First-principles data

compound	space group	system	theory	result	lab value
cubic V3O4	I4132, cubic	-	r2SCAN	density 4.99 g/cm³; energy above competing phases 48 meV/atom; cohesive energy 6.13 eV/atom	-
orthorhombic Mn2SiTe4	Pnma, orthorhombic	-	HSE06	calculated band gap 0.62 eV	-
monoclinic Ca21Ta10Te41	C2/m, monoclinic	without spin polarization	r2SCAN	formation energy -1.26 eV per atom	-
rhombohedral S6O18	R-3, rhombohedral	-	r²SCAN+D4	formation energy -1.13 eV per atom	SO3 (I, β): formation enthalpy = -108.63 kcal/mol (298 K)